Nb substituting for Ru in amorphous Ru37Ta37N26, arithmetic mean over sites by PBEsol on r2SCAN geometries (remark: not checked against measurements; a learned potential made the glass; some hops end in hardly any well; only 1 site gave a value; sites were chosen for an easy hop of the host's atom) → barrier to hop into a neighbouring Ru vacancy 1.11 eV, activation energy of the vacancy hop relative to Ru's own (barrier difference less binding) -0.76 eV